Calculated properties

ligand redistribution ReF$_{6}$(g) + Al(CH$_{3}$)$_{2}$Cl(g) → ReClF$_{5}$(g) + Al(CH$_{3}$)$_{2}$F(g)
functional: ωB97X-D3(BJ)
transition-state entropy at 298 K and 1 bar (relative to the separated reactants, doublet path, step 1 of 2): -185.7 J/(mol K)
zero-point contribution to the transition-state enthalpy (relative to the separated reactants, doublet path, step 1 of 2): 8.2 kJ/mol